DFT results

Formula; System; Theory; Remark; Zr 3d5/2 chemical shift referenced to the substrate's own Zr 3d5/2 line [eV]
clean monoclinic ZrO₂(1̄11) surface; "surface Zr atom (bonded to 7 O, and to O of the adsorbate; 1.4 Å below the adsorbate-free surface's top heavy atom) beside reacted SiMe3(OMe) (split into C3H9Si (on O) and CH3O (on Zr)), θ = 0.75 nm⁻²"; HSE06 ΔSCF on r²SCAN+rVV10 geometries; "its lab check passed, but had no case like this; other products may be lower; less sure for a transition metal in a compound"; -0.31